Within r2SCAN, NbTi₂CN₂ (I4/mmm, No. 139) is found to have a mean atomic volume of 10.1 Å^3/atom. Fe₂EuP₂ (I4/mmm, No. 139) was studied in CHGNet 0.3.0 (machine-learned potential) (remark: doubtful: it relaxed to a cell whose proportions differ from the given one's by over 8%), where its mean atomic volume equals 15.4 Å^3/atom. Within PET-OMAD-S (machine-learned potential), Al₇Ag₃ (C2/m, No. 12) is found to have a mean atomic volume of 16.2 Å^3/atom. Within PBEsol, Hg₂Cu₃NaGe₂S₈ (C2, No. 5) is found to have a mean atomic volume of 20.6 Å^3/atom. HfGe (Fm3̄m, No. 225) was studied in AM05, where its mean atomic volume equals 19.3 Å^3/atom. Zr2PtPdGa2 (P-6m2) was studied in r2SCAN, where its mean atomic volume equals 17.1 Å^3/atom. In₃AlN₃As (Pm, No. 6) was studied in rev-vdW-DF2, where its mean atomic volume equals 16.9 Å^3/atom. Ni₃Pd₃Fe₂Mn (R32, No. 155) was studied in HSE06, where its mean atomic volume equals 13.6 Å^3/atom.